compound	symmetry	case	method	result
Sr₂Pt₆BSb	No. 166	substitutional C on the B site, 1 of 4 replaced	r2SCAN	unit-cell edge length a 5.866 Å; unit-cell edge length c 19.41 Å; ⟨dNN⟩ (dopant site, 6-fold coordination) 2.077 Å; volume change per atom -0.245 %
ordered Sn₀.₅Ge₀.₅S₀.₅Te₀.₅	No. 6	-	r2SCAN+rVV10	unit-cell edge length a 4.682 Å; lattice constant b 4.028 Å; unit-cell edge length c 11.24 Å; ρ 5.497 g/cm^3; mean nearest-neighbor separation 2.633 Å; ⟨dNN⟩ for S 2.449 Å
chromium vanadium tungsten nitride (CrV₂WN₄)	No. 187	substitutional O on the N site (next to 3 V and 3 W), 1 of 16 replaced	r2SCAN	unit-cell edge length a 2.765 Å; unit-cell edge length c 10.71 Å; ⟨dNN⟩ (dopant site, 6-fold coordination) 2.146 Å; volume change per atom 0.227 %
ordered Y₂Si₀.₅Ge₀.₅S	No. 119	substitutional As on the Ge site, 1 of 4 replaced	r2SCAN	unit-cell edge length a 5.709 Å; unit-cell edge length c 11.46 Å; ⟨dNN⟩ (dopant site, 6-fold coordination) 2.872 Å; volume change per atom -0.210 %